Calculated properties

NiAs-type MgSe | r2SCAN shifted to the HSE06 gap | refractive index at long wavelengths 2.43 | electronic permittivity 5.92 | refractive index at 589 nm 2.56 | birefringence at long wavelengths 0.010 | birefringence at 589 nm 0.009 | Abbe number 16; vs experimental value: MgSe (phase not stated): refractive index = 2.44 (at 589 nm); MgSe (rock-salt, Fm-3m): electronic permittivity = 5.95